Computed values

Ba2CdAsBi [Cmc2_1, No. 36] | PBEsol | G_VRH: 19.22 GPa | Hill Young's modulus EH: 48.79 GPa | Voigt-Reuss-Hill Poisson ratio ν_VRH: 0.269 | longitudinal wave velocity of the polycrystalline aggregate: 3.080 km/s | S-wave velocity of the polycrystalline material: 1.731 km/s | Debye temperature (elastic): 175.8 K
NiMoSrP2(1 0 0) slab [I-4m2, No. 119], 5.8 Å thin film | PBEsol | surface energy: 1.60 J/m2
GaCuPd2Sc4 [R-3m, No. 166], neutral antisite Cu on the Ga sublattice (Cu(Ga)), 32 atoms per supercell, pure elements as reference | MS-B86bl (remark: doubtful: it includes the strain energy of another functional's geometry) | E_form: 0.72 eV
Sc4RuAg3 [P4/mmm] | HSE06 | theoretical band-gap energy: 0.00 eV
Cu2Mg5Ca [Immm, No. 71] | HSE06 (remark: doubtful: it includes the strain energy of another functional's geometry) | formation energy from the elements: -0.06 eV per atom
Bi2Al4O9 [Pbam], In substituting for Al (6-fold site), 1 in 8 | GW (G₀W₀@r²SCAN) | theoretical widest DOS gap near the Fermi level EF: 4.597 eV | theoretical gap between the highest occupied and lowest unoccupied levels: 4.597 eV
Ni2PtFe(1 0 0) slab [I-4m2, No. 119], 5.4 Å thin film | PBEsol | E_vac − EF: 4.98 eV
Mo3MnAl2C2 [P3m1], (11-20) surface, 7.4 Å film | PET-OMat-S (machine-learned potential) | surface energy: 2.35 J/m2
TiPo(10-10) slab [P6_3/mmc, No. 194], 6.4 Å thin film | rev-vdW-DF2 (remark: doubtful: it includes the strain energy of another functional's geometry) | surface energy: 0.29 J/m2
Pd2Mg4Ca [P4_2/mnm, No. 136], Al atom occupying a Mg lattice site (Al(Mg)), 1 out of 16 | r²SCAN | D(E) averaged from about 0.4 eV below to about 0.4 eV above EF: 0.396 states/eV per atom
Zn3CdS2Se2(0 1 0) slab [Cm, No. 8], 5.9 Å thin film | HSE06 | average nearest-neighbor distance ⟨dNN⟩: 2.352 Å | slab thickness d between the centres of the outermost atoms: 4.369 Å | shortest interatomic distance d_min: 2.258 Å
CdAg2SiS3Te [Cm, No. 8], Br atom occupying a Te lattice site (Br(Te)), 1 out of 4 | HSE06 (remark: doubtful) | net μ_spin per cell: 0.250 μ_B | maximum local spin moment: 0.058 μ_B
magnesium pyrovanadate [C2/c, No. 15] | r²SCAN+D3(BJ)-ATM | theoretical widest DOS gap near the Fermi level EF: 3.511 eV | theoretical gap between the highest occupied and lowest unoccupied levels: 3.511 eV
CoBaSi [P4/nmm, No. 129], neutral Ba self-interstitial (Ba(i)), 24 atoms per supercell, pure elements as reference | TM (remark: doubtful: it includes the strain energy of another functional's geometry) | E_form: 2.30 eV
Rh2ZnB [Cmcm] | PBEsol | theoretical band-gap energy: 0.00 eV
IrCo2NiGa4 [R-3m], (11-20) surface, 4.1 Å film | HSE06 | net magnetization: 0.44 μB per atom
magnesium boronitride [P6_3/mmc, No. 194], Pd atom occupying a Mg lattice site (Pd(Mg)) (3-fold site), 1 out of 24 | BEEF-vdW (remark: doubtful) | net μ_spin per cell: 0.365 μ_B | maximum local spin moment: 0.166 μ_B
In2Ba6O [P2_1/c, No. 14], neutral N interstitial (N(i)), 36 atoms per supercell, pure elements as reference | r²SCAN | E_form: -2.13 eV
CdTa5S12 [P-62m, No. 189], two solute atoms near each other | HISS | D(E) averaged from about 0.4 eV below to about 0.4 eV above EF: 0.420 states/eV per atom
ZrTiZn4 [F-43m], neutral Zn vacancy, 24-atom cell | v2-sregTM (remark: doubtful) | net μ_spin per cell: 8.793 μ_B
TlRb4F5 [I4, No. 79], neutral vacancy on the Tl sublattice (V(Tl)), cell size N_atoms = 40 | r²SCAN | net μ_spin per cell: 1 μ_B | maximum local spin moment: 0.281 μ_B
Cs3H2F(1 0 0) slab [I4/mmm, No. 139], 6.5 Å thin film | PBEsol | surface energy: 0.25 J/m2
elemental iron(0001) slab [R-3m, No. 166], 13.5 Å thin film | AM05 (remark: doubtful: it includes the strain energy of another functional's geometry) | surface energy: 3.33 J/m2 [lab value: Fe (Im-3m): mean surface energy 1.95 J/m²]
In6As5P [P31m, No. 157] | LDA (remark: doubtful: it includes the strain energy of another functional's geometry) | ΔE_mix vs. P63mc InP and P63mc InAs: 1.318 meV/atom